Simulation summary

## Zr2WS2Se4 [#156]
rVV10 results
remark: without LO-TO splitting
maximum zone-center phonon frequency (no LO-TO splitting): 319 1/cm